Formula; System; Functional; Remark; Saddle-point energy referenced to the lone neutral dangling bond, a free H2 molecule and a hole at the Si0.75Ge0.25 VBM [eV]
silicon dangling bond backed by two Si and one O near the interface of SiO2 on Si0.75Ge0.25(001) biaxially strained to Si; 0.7 Å into the Si0.75Ge0.25 from interface 2, total charge +1, reaction: among the atoms of Si-H + H on an anion, a step that breaks O-H and forms H-H; HISS; "one path at one site in one model; a more direct path may be much lower; the H2 is bound to the site; the same calculation in HSE06 missed its lab check"; 0.06